formula	space group	method	result
Ca2Pd2Sn3	C2/m	r²SCAN	number of electrons in occupied 4d states per Pd atom 9.4; centre of gravity of the occupied Pd 4d states with respect to the Fermi energy -3.47 eV; number of electrons in occupied 5s states per Sn atom 1.5; centre of gravity of the occupied Sn 5s states with respect to the Fermi energy -7.62 eV; number of electrons in occupied 5p states per Sn atom 3.1; centre of gravity of the occupied Sn 5p states with respect to the Fermi energy -2.98 eV
C7H8O2	P2_1/c, #14	r2SCAN+rVV10	number of electrons in occupied 2p states per C atom 2.7; occupied C 2p band centre relative to the VBM -4.19 eV; number of electrons in occupied 1s states per H atom 0.7; occupied H 1s band centre relative to the VBM -5.24 eV; number of electrons in occupied 2p states per O atom 4.4; occupied O 2p band centre relative to the VBM -3.32 eV
Na2Hf2ZrS6	C2/m	r²SCAN	number of electrons in occupied 5d states per Hf atom 2.8; number of electrons in occupied 4d states per Zr atom 2.8; number of electrons in occupied 3p states per S atom 4.7; centre of gravity of the occupied S 3p states with respect to the Fermi energy -4.44 eV
ScPuO4	R-3m, #166	r2SCAN+U	number of electrons in occupied 2p states per O atom 4.7; occupied O 2p band centre relative to the VBM -2.56 eV
tetragonal calcium disilicide	-	r²SCAN	number of electrons in occupied 3p states per Si atom 3.3; centre of gravity of the occupied Si 3p states with respect to the Fermi energy -3.75 eV
C12H11BrO2	P2_1, #4	r2SCAN+rVV10	number of electrons in occupied 4p states per Br atom 5.0; occupied Br 4p band centre relative to the VBM -2.34 eV
Mg16IrAl12	R3m, #160	r²SCAN	number of electrons in occupied 5d states per Ir atom 8.4; centre of gravity of the occupied Ir 5d states with respect to the Fermi energy -2.87 eV; number of electrons in occupied 3p states per Al atom 3.0; centre of gravity of the occupied Al 3p states with respect to the Fermi energy -3.31 eV
RhPd2AuIn4	R-3m, #166	r²SCAN	number of electrons in occupied 4d states per Rh atom 8.6; centre of gravity of the occupied Rh 4d states with respect to the Fermi energy -2.33 eV; number of electrons in occupied 4d states per Pd atom 9.4; centre of gravity of the occupied Pd 4d states with respect to the Fermi energy -3.33 eV; number of electrons in occupied 5d states per Au atom 9.6; centre of gravity of the occupied Au 5d states with respect to the Fermi energy -5.40 eV
CaMg11Zn	C2/m	r²SCAN	number of electrons in occupied 3d states per Zn atom 10; centre of gravity of the occupied Zn 3d states with respect to the Fermi energy -7.46 eV
Fe2(C2O4)(HPO4)2·4H2O	P21/c	r2SCAN+U+rVV10	number of electrons in occupied 3p states per P atom 1.1; occupied P 3p band centre relative to the VBM -5.21 eV; number of electrons in occupied 2p states per O atom 5.0; occupied O 2p band centre relative to the VBM -3.35 eV
GdPt4In	F-43m, #216	r²SCAN	number of electrons in occupied 5s states per In atom 1.3; centre of gravity of the occupied In 5s states with respect to the Fermi energy -5.56 eV; number of electrons in occupied 5p states per In atom 1.9; centre of gravity of the occupied In 5p states with respect to the Fermi energy -4.20 eV
La2Al2Ge	Cmcm	r²SCAN	number of electrons in occupied 5d states per La atom 2.2; centre of gravity of the occupied La 5d states with respect to the Fermi energy -1.65 eV; number of electrons in occupied 4f states per La atom 0.1; centre of gravity of the occupied La 4f states with respect to the Fermi energy -1.47 eV; number of electrons in occupied 3p states per Al atom 2.2; centre of gravity of the occupied Al 3p states with respect to the Fermi energy -2.31 eV
La5Ni2Au	I4/mcm	r²SCAN	number of electrons in occupied 5d states per Au atom 9.5; centre of gravity of the occupied Au 5d states with respect to the Fermi energy -4.74 eV
YAg(SO4)2	P2_1/m, #11	r²SCAN	number of electrons in occupied 4d states per Ag atom 9.9; occupied Ag 4d band centre relative to the VBM -1.22 eV; number of electrons in occupied 4d states per Y atom 1.1; occupied Y 4d band centre relative to the VBM -5.60 eV; number of electrons in occupied 3p states per S atom 1.2; occupied S 3p band centre relative to the VBM -7.81 eV
CuAu6Sn	C2/m, #12	r²SCAN	number of electrons in occupied 3d states per Cu atom 9.8; centre of gravity of the occupied Cu 3d states with respect to the Fermi energy -2.75 eV; number of electrons in occupied 5d states per Au atom 9.7; centre of gravity of the occupied Au 5d states with respect to the Fermi energy -4.51 eV; number of electrons in occupied 5s states per Sn atom 1.7; centre of gravity of the occupied Sn 5s states with respect to the Fermi energy -7.34 eV
Ba2(CN2)ICl	Cm	r2SCAN+rVV10	number of electrons in occupied 5p states per Ba atom 6.0; occupied Ba 5p band centre relative to the VBM -11.35 eV; number of electrons in occupied 2p states per C atom 2.0; occupied C 2p band centre relative to the VBM -4.08 eV; number of electrons in occupied 2p states per N atom 4.2; occupied N 2p band centre relative to the VBM -2.33 eV
Sc4AuCBi	Cmcm, #63	r²SCAN	number of electrons in occupied 6s states per Bi atom 1.6; centre of gravity of the occupied Bi 6s states with respect to the Fermi energy -11.58 eV; number of electrons in occupied 6p states per Bi atom 4.0; centre of gravity of the occupied Bi 6p states with respect to the Fermi energy -2.98 eV
Ca3Ag9Al2	Immm, #71	r²SCAN	number of electrons in occupied 4d states per Ag atom 9.9; centre of gravity of the occupied Ag 4d states with respect to the Fermi energy -5.05 eV; number of electrons in occupied 3p states per Al atom 2.8; centre of gravity of the occupied Al 3p states with respect to the Fermi energy -2.75 eV
K3LaY2Se6	C2/m	r2SCAN+rVV10	number of electrons in occupied 4p states per Se atom 4.9; occupied Se 4p band centre relative to the VBM -1.36 eV
RbBa4Sb3O	I4/mcm	r2SCAN+rVV10	number of electrons in occupied 4p states per Rb atom 6.0; occupied Rb 4p band centre relative to the VBM -11.68 eV; number of electrons in occupied 5p states per Ba atom 5.9; occupied Ba 5p band centre relative to the VBM -13.29 eV; number of electrons in occupied 5s states per Sb atom 1.8; occupied Sb 5s band centre relative to the VBM -8.05 eV
ordered Hg0.5Zn0.5S	Pmn2_1, #31	r²SCAN	number of electrons in occupied 5d states per Hg atom 10; occupied Hg 5d band centre relative to the VBM -6.43 eV; number of electrons in occupied 3d states per Zn atom 10; occupied Zn 3d band centre relative to the VBM -6.44 eV; number of electrons in occupied 3p states per S atom 5.1; occupied S 3p band centre relative to the VBM -2.78 eV
Pd4Pt4Al	I4/mmm, #139	r²SCAN	number of electrons in occupied 4d states per Pd atom 9.3; centre of gravity of the occupied Pd 4d states with respect to the Fermi energy -2.96 eV; number of electrons in occupied 5d states per Pt atom 9.0; centre of gravity of the occupied Pt 5d states with respect to the Fermi energy -3.16 eV; number of electrons in occupied 3p states per Al atom 2.0; centre of gravity of the occupied Al 3p states with respect to the Fermi energy -4.25 eV
FeSn(BO3)2	P-1, #2	r2SCAN+U	number of electrons in occupied 3d states per Fe atom 6.2; occupied Fe 3d band centre relative to the VBM -3.22 eV; number of electrons in occupied 5s states per Sn atom 0.7; occupied Sn 5s band centre relative to the VBM -9.03 eV; number of electrons in occupied 5p states per Sn atom 0.9; occupied Sn 5p band centre relative to the VBM -6.62 eV
YFeCuGe2	I-4m2, #119	r²SCAN	number of electrons in occupied 4s states per Ge atom 1.4; centre of gravity of the occupied Ge 4s states with respect to the Fermi energy -9.42 eV; number of electrons in occupied 4p states per Ge atom 3.2; centre of gravity of the occupied Ge 4p states with respect to the Fermi energy -3.53 eV